First-principles data

- YMn2O4 (I41/a, #88): HSE06 HSE06 band gap 2.01 eV
- CrIrSi (Pnma, #62): HSE06 HSE06 band gap 0.12 eV
- Eu3SnI8 (P1, #1): HSE06 HSE06 band gap 2.84 eV
- SrMn2N2 (P-3m1, #164): HSE06 HSE06 band gap 1.18 eV
- YCuZnP2 (P3m1): HSE06 HSE06 band gap 0.49 eV
- Ca5Mn4O10 (C2, #5): HSE06 HSE06 band gap 2.39 eV
- KUOsO6 (F-43m, #216): HSE06 HSE06 band gap 1.19 eV
- Mn2TiTcO6 (R3, #146): HSE06 HSE06 band gap 3.00 eV
- TlNiCl3 (Pm-3m, #221): HSE06 HSE06 band gap 3.08 eV
- Ba2CaUO6 (Fm-3m, #225): HSE06 HSE06 band gap 4.16 eV
- Al3CrO6 (R32, #155): HSE06 HSE06 band gap 5.58 eV
- CrVO3 (P1): HSE06 HSE06 band gap 2.09 eV
- LiFe2F6 (P2, #3): HSE06 HSE06 band gap 1.34 eV
- CuMnF4 (P21, #4): HSE06 HSE06 band gap 3.59 eV
- LiV2F6 (P312, #149): HSE06 HSE06 band gap 1.13 eV
- Ag3SbS4 (R3c, #161): HSE06 HSE06 band gap 1.18 eV
- NaFe2O4 (P-1): HSE06 HSE06 band gap 2.17 eV
- KV2F6 (P4/mmm, #123): HSE06 HSE06 band gap 0.47 eV
- Lu2VMoO7 (Imma, #74): HSE06 HSE06 band gap 0.00 eV
- CdMnO2 (I-42d, #122): HSE06 HSE06 band gap 1.04 eV
- orthorhombic LaFeO3 (Pnma, #62): HSE06 HSE06 band gap 3.65 eV
- CoFeF6 (P2/m): HSE06 HSE06 band gap 3.92 eV
- KFeS2 (C2/c, #15): HSE06 HSE06 band gap 2.43 eV; vs measured: band gap 0.35 eV
- dolomite-type CaFe(CO3)2: HSE06 HSE06 band gap 3.94 eV
- EuMg(CO3)2 (R-3, #148): HSE06 HSE06 band gap 3.33 eV
- CoReO4Br (P63mc): HSE06 HSE06 band gap 3.04 eV
- CoFe3Al2O8 (Imm2, #44): HSE06 HSE06 band gap 1.24 eV
- V2OF3 (Amm2, #38): HSE06 HSE06 band gap 1.21 eV
- LuFeF6 (R-3): HSE06 HSE06 band gap 5.58 eV
- Ba3NiO5 (I4/mcm, #140): HSE06 HSE06 band gap 0.27 eV
- Cr2ReO6 (P42/mnm, #136): HSE06 HSE06 band gap 1.37 eV
- Ag3Fe2O5 (C2/m): HSE06 HSE06 band gap 1.07 eV